Calculated properties

According to r2SCAN ΔSCF on r2SCAN+rVV10 geometries, a surface Ti atom (bonded to 6 O; 1.5 Å below the adsorbate-free surface's top heavy atom) beside reacted SiH2I2 (split into H2ISi (on O) and I (on Ti)) on OH-terminated anatase TiO2(001) (4.7 terminal OH nm⁻²) (adsorbed at an areal density of 0.78/nm²) (remark: its lab check passed, but had no case like this; the real surface's full reconstruction is left out; other products may be lower; less sure, as electrons probably drifted into a level that the hole pulls down; less sure for a transition metal in a compound) has a Ti 2p3/2 relative binding energy (substrate line set to zero) of -0.61 eV and a final-state (screening) contribution to the Ti 2p3/2 binding energy shift from the substrate line of 0.12 eV.

According to PBEsol ΔSCF on r2SCAN+rVV10 geometries, a surface Ti atom (bonded to 5 N, and to C of the adsorbate; 0.1 Å above the adsorbate-free surface's top heavy atom; one of 2 alike) beside the adsorbed product of the step InMe2* → InMe* + Me* (earlier: InMe3 dissociates at its bond to Me) on bare TiN(100) (coverage 0.86 per nm²) (remark: its lab check passed, but had no case like this; the program warned about the relaxation's electronic state; the product may have lower forms) has a Ti 2p3/2 relative binding energy (substrate line set to zero) of 0.29 eV.